Formula  Symmetry  Functional  Birefringence  Refractive index  measured
alpha-vanadium(V) oxide  Pmmn, no. 59  r2SCAN+U, of the electrons alone, at long wavelengths  0.507  2.220  refractive index 2.42